Simulation summary

Compound	System	Method	Remark	Result
PCl3/α-cristobalite SiO2(101), surface groups: 2.4 OSiMe3 nm⁻² + 2.4 OH nm⁻²	molecular adsorbate, areal density 0.61 nm⁻²	ωB97M-V//r2SCAN+rVV10	not checked against measurements; distant slab atoms move, so it may depend on the cell's size; one of several forms of this termination	adsorption energy (negative if bound) -0.45 eV
PH3 adsorbed on Si(111), with one H on each top Si atom	coverage 0.87 per nm², intact	RPA+rSE@PBEsol//r2SCAN+rVV10	not checked against measurements	adsorption energy (negative if bound) -0.13 eV
atomic O adsorbed on bare Cu2O(111)	coverage 0.81 per nm²	r2SCAN+rVV10	not checked against measurements; the gap nearly closes, so it's sensitive to the cell and method; the surface is metastable, as it has a lower form; a bond of the surface opens	adsorption energy (negative if bound) -4.17 eV; ΔE_ads relative to ½ O2(g) -1.34 eV
CH3CH(CH3)CHC(CH3)CH3(ads) on Ru(10-15)	-	rev-vdW-DF2	this method missed its lab check	adsorption energy E_ads (negative = bound) -1.97 eV; formation energy (reference species: CH4(g), H2(g)) 3.10 eV
CH4(ads) on surface-fluorinated wurtzite-structure ZnO(10-10) with 11.9 F per 100 Å²	molecular adsorbate, areal density 0.75 nm⁻²	rev-vdW-DF2//r2SCAN+rVV10	not checked against measurements; the surface is metastable, as it has a lower form	adsorption energy (negative if bound) -0.14 eV
EtCpH on Ir(211)	EtCpH: 1-ethylcyclopentadiene	optB88-vdW//rev-vdW-DF2	the same calculation in rev-vdW-DF2 missed its lab check	adsorption energy E_ads (negative = bound) -3.39 eV; formation energy (reference species: CH4(g), H2(g)) 3.69 eV
adsorption system of WF6 on hydroxylated Y2O3(111) (bixbyite), 3.1 bridging OH nm^-2	molecular adsorbate, areal density 0.52 nm⁻²	RPBE-D3//r2SCAN+rVV10	not checked against measurements; a bond of the surface opens	adsorption energy (negative if bound) -2.43 eV
O2 adsorbed on bare monoclinic HfO2(-111)	coverage 0.76 per nm², intact	r2SCAN+rVV10	not checked against measurements	adsorption energy (negative if bound) -0.30 eV
SiClI3 adsorbate on NiSi2(111), Si-terminated	-	RPBE//rev-vdW-DF2	the same calculation in rev-vdW-DF2 missed its lab check	adsorption energy E_ads (negative = bound) 0.34 eV; formation energy (gas-phase reference states: HCl, SiH4, HI, H2) -2.06 eV
HCN(ads) on W(110)	-	RPBE//rev-vdW-DF2	the same calculation in rev-vdW-DF2 missed its lab check	adsorption energy E_ads (negative = bound) -2.87 eV; formation energy relative to CH4(g), NH3(g) and H2(g) 0.33 eV
MeOH adsorbed on bare rutile TiO2(110)	coverage 0.87 per nm², intact	RPBE-D3//r2SCAN+rVV10	depends on the slab's thickness	adsorption energy (negative if bound) -1.10 eV
SiH3OCH(CH3)2 adsorbed on the Si-terminated C54 TiSi2(111) surface	-	r2SCAN+rVV10//rev-vdW-DF2	the same calculation in rev-vdW-DF2 missed its lab check	adsorption energy E_ads (negative = bound) -0.75 eV; formation energy (gas-phase reference states: CH4, H2O, SiH4, H2) 0.92 eV